Calculated properties

Cs1 Rb1 Te2 Tl2 in P-3m1, no. 164 / r²SCAN+rVV10 / 5p orbital population per Cs atom (occupied states) 5.9 / centre of gravity of the occupied Cs 5p states with respect to the top of the valence band -9.26 eV / 4p orbital population per Rb atom (occupied states) 6.0 / centre of gravity of the occupied Rb 4p states with respect to the top of the valence band -12.03 eV / 6s orbital population per Tl atom (occupied states) 1.9 / centre of gravity of the occupied Tl 6s states with respect to the top of the valence band -5.33 eV
Cr1 Mn1 Nb1 Ta1 in P4mm, no. 99 / r2SCAN / main component V_zz of the EFG tensor at Ta 0.86 ×10²¹ V/m² / tantalum electric field gradient (EFG) asymmetry parameter 0.00 / unsigned quadrupole coupling constant (QCC) of Ta 65.9 MHz / highest ν_NQR(Ta) 14.1 MHz / main component V_zz of the EFG tensor at Nb -0.32 ×10²¹ V/m² / niobium electric field gradient (EFG) asymmetry parameter 0.00